Simulation summary

formula; symmetry; system; method; remark; base-10 logarithm of the lithium tracer diffusivity D* (or its upper bound) at 600 K and 2% vacancies on the Li sublattice, by MD using a DFT-corrected machine-learning potential [cm²/s]; logarithm of the lithium ion conductivity (or its upper limit) at 600 K with 2% vacancies on the lithium sublattice [log₁₀ of S/cm]
Li5O2(OH); P21/m; element: Li, temperature: 600, vacancies: 2; PET-MAD corrected by r2SCAN, by classical dynamics; an upper limit; -6.57; -1.16